## sodium adatom on cobalt (0001)
RPBE results
shortest adatom–Co bond length at the global-minimum site: 2.90 Å
height h at the preferred adsorption site, above the top atom of the clean surface: 2.57 Å
Bader charge in the most favourable adsorption site: 0.78 e
absolute Hirshfeld spin moment of the adatom at its most stable site: 0.06 μ_B